Computed values

Formula; System; Theory; Remark; Specific resistance added to the clean boundary's [fΩ m²]; Specific resistance [fΩ m²]; Mean electron reflection probability [%]; Landauer conductance per area [×10¹⁵ S/m²]
Cl segregated to the Σ3 (111)[1-10] symmetric tilt GB in body-centred cubic W; interstitial, 2.87 solute atoms per nm²; r2SCAN + Landauer transport; "this method missed its lab check on pure metals' clean boundaries; the solute changed the boundary's structure; the functionals differ widely on the added resistance; may not be converged; the boundary changed form in its last relaxation"; -0.21; 1.26; 51.5; 0.4098